Simulation summary

h-BN, nearest-neighbor N_B–N_B pair, at the measured lattice, charge 0, atom: B with 3 N at 1.44 to 1.49 Å, 2.5 Å from the defect
functional: HSE06 ΔSCF on r2SCAN geometries
remark: such values missed their lab check, which had only other elements
ΔE_B(B 1s) relative to the perfect crystal: 0.36 eV

3C-SiC [F-43m], F on C's site, net spin 1 μB at charge +2 and 0 μB at charge +1
functional: r2SCAN
remark: such energies were too low in their lab check
vertical PL energy, conduction band electron captured by the defect at q = +2: 0.51 eV
vertical hole photoionization energy of the defect in charge state +2: 1.22 eV

amorphous In-Ga-Zn oxide (In:Ga:Zn = 2:1:3), Zn atom (bonded to 4 O; 3.33 Å from the defect) at an O vacancy (charge 0; the missing O was bonded to 1 In and 2 Zn; nearest metals Zn at 1.2 Å, In at 1.8 Å, Zn at 2.5 Å, Zn at 3.3 Å and Zn at 3.3 Å)
functional: r2SCAN
remark: not checked against measurements; a learned potential made the glass; with the core hole its sign may differ
initial-state ΔBE(Zn 1s) vs. the Zn mean in the defect-free film: 0.39 eV
initial-state ΔBE(Zn 1s) vs. the same atom without the defect: 0.08 eV

H-covered Si(110) with one adatom bound to each topmost Si, etch step (*Si)(*SiH)2Si• + CH3F(g) → (*Si)(*SiH)2SiF + CH3(g) (the dangling bond taking F from CH3F), A_cell = 1.25 nm²
functional: r2SCAN+rVV10
remark: this method missed its lab check on barriers; semilocal DFT tends to lower or remove radicals' barriers
E_a (from the adsorbed state): 0.76 eV
transition-state energy minus the sum of the isolated reactant energies: 0.58 eV
reverse activation barrier with respect to the adsorbed final state: 1.72 eV
largest forward energy span between any two states of the reaction profile, including desorption: 0.76 eV

amorphous In-Ga oxide (In:Ga = 3:1), O atom (bonded to 3 In at 2.05 to 2.12 Å), defect-free, quenched sample 8
functional: LAK on r2SCAN geometries
remark: such values missed their lab check; a learned potential made the glass
NQCC C_Q for ¹⁷O: 5.06 MHz

ordered Mg0.75Cd0.25Te [P-43m, no. 215], Bi_Te, atomically ordered alloy
functional: DD-RSH-CAM
remark: this method missed its lab check
highest stable charge state: 3 e
lowest stable defect charge state: -1 e

the gas-phase protolysis InH2F + H2 → InH3 + HF
functional: r2SCAN-D4//ωB97X-D3(BJ)
remark: the same calculation in ωB97M-V missed its lab check on activation energies; the saddle lies below the separated products
ΔH‡(298 K) relative to separated reactants on the singlet surface: 66.0 kJ mol⁻¹

amorphous Ga-Zn-O with Ga:Zn = 1:2, Zn atom (bonded to 4 O; 3.43 Å from the defect) at an O vacancy (charge 0; the missing O was bonded to 3 Ga; nearest metals Ga at 1.4 Å, Ga at 1.7 Å, Ga at 2.4 Å, Zn at 3.4 Å and Zn at 3.7 Å)
functional: LAK on r2SCAN geometries
remark: such values missed their lab check; a learned potential made the glass; includes a lasting rearrangement of the glass
nuclear quadrupole coupling constant C_Q of ⁶⁷Zn: -17.5 MHz

amorphous In-Zn oxide (In:Zn = 2:1), Zn atom (bonded to 4 O; 3.94 Å from the defect) at an O vacancy holding one H (charge +1; as H on metal; the missing O was bonded to 3 In and 1 Zn; nearest metals In at 2.3 Å, In at 2.4 Å, In at 2.4 Å, Zn at 2.7 Å and In at 2.9 Å)
functional: r2SCAN
remark: such values missed their lab check; a learned potential made the glass; the structure isn't a minimum in HSE06; includes a lasting rearrangement of the glass
nuclear quadrupole coupling constant C_Q of ⁶⁷Zn: 44.9 MHz
quadrupolar asymmetry parameter η_Q: 0.60

clean AlN(10-10) surface, C atom (in C9H17HfN2; bonded to 3 H and N; 2.5 Å above the adsorbate-free surface's top heavy atom; one of 2 alike) of reacted HfCp(NMe2)3 (split into C9H17HfN2 (on Al and N) and C2H6N (on Al)), adsorbed at an areal density of 0.59/nm²
functional: HSE06 ΔSCF on r2SCAN+rVV10 geometries
remark: not checked against measurements; other products may be lower
C 1s core-level shift relative to C bonded to 3 H and one N in gas-phase CpHf(NMe2)3: -0.08 eV

missing O atom near the interface of an Al2SiO5 film on GaN(0001), 3.0 Å into amorphous Al2SiO5 from interface 1 (Ga face, (0001), of GaN against Al2SiO5), site bonded to 1 Al + 1 Si
functional: r2SCAN
remark: one site in one model; includes a wider rearrangement of the stack; not converged with the cell's size; a lower structure may be missing; the same calculation in HSE06 missed its lab check
effective U for charge state +1: -1.35 eV

Co [Fm-3m, no. 225], atomic hydrogen adsorbed on the (111) surface, H in a mid-terrace fcc site on unreconstructed vicinal (332), coordinated to 3 terrace Co, close-packed B-type steps (triangular microfacet), terrace width 11.3 Å, one H per 7.3 Å of step
functional: RPBE on rescaled PBEsol geometries
local magnetic moment on H: 0.0 μB

zinc blende Si0.5Ge0.5 [F-43m, no. 216], Cd_Si, an ordered alloy, charge 0, spin 1, about C3v symmetry, nucleus: Ge with 3 Si at 2.37 Å and 1 Cd at 2.50 Å, 4.21 Å from the atom with the most spin
functional: DD-PBE0 on HSE06 geometries
remark: the ground state is unsure; probably depends on the cell's size
site spin magnetisation (Voronoi-cell integration): 0.012 electrons

gaseous SeMe(CF3), name: methyl(trifluoromethyl)selenium
functional: G0W0@ωB97X-D3(BJ)//ωB97X-D3(BJ)
ionisation energy of occupied level 7, counted from the highest, degenerate levels grouped: 15.9 eV
ionisation energy of occupied level 8, counted from the highest, degenerate levels grouped: 16.0 eV
ionisation energy of occupied level 9, counted from the highest, degenerate levels grouped: 17.0 eV
ionisation energy of occupied level 10, counted from the highest, degenerate levels grouped: 18.6 eV

SiCl2(a) → SiCl(a) + Cl(a) on CoSi2(110)-Co/Si
functional: r2SCAN+rVV10//rev-vdW-DF2
remark: not checked against measurements
energy of reaction with all species adsorbed separately: -0.70 eV

an Al vacancy near the interface of Si3N4 on the polar faces of Al0.25Ga0.75N, 5.8 Å into the Al0.25Ga0.75N from interface 1, the metal face, (0001), of Al0.25Ga0.75N against Si3N4, at a site bonded to 4 N
functional: TASK
remark: one site in one model; not converged with the cell's size; the same calculation in HSE06 missed its lab check
ε(-2/-3) − E_VBM, Al0.25Ga0.75N: 1.64 eV